First-principles data

compound, symmetry, theory, result
Ba2PtBi5, I4mm, r2SCAN+rVV10, average Ba Bader charge 1.25 e; average Pt Bader charge -0.96 e; average Bi Bader charge -0.31 e
YBO3, Cmcm, r²SCAN, r2SCAN band gap before spin-orbit correction 4.84 eV